With AM05, we obtain for the (100) surface of tetragonal Mo4Sc3 [No. 139] (thickness t = 6.3 Å) a work function of 2.98 eV.